Computed values

Formula; Space group; System; Theory; Remark; Result
ordered Mg0.125Zn0.875O; R3m; Al at the Zn position (site 1 of 7), substitution level 1/21; PBEsol+U; doubtful; calculated maximum bandgap in the neighbourhood of the Fermi energy 0.605 eV
ZrCd; P4/nmm; (110) surface, 4.3 Å film; r2SCAN; -; E_surf 1.3 J/m^2
Ti2CGe MAX phase; P63/mmc; neutral native C interstitial, periodic cell with 32 atoms; PBEsol; -; near-Fermi-level density of states (DOS, window half-width ≈ 0.4 eV) 0.390 states/eV per atom
Al1 Hf2; I4/mcm; -; r2SCAN; -; V/N 20 Å³/atom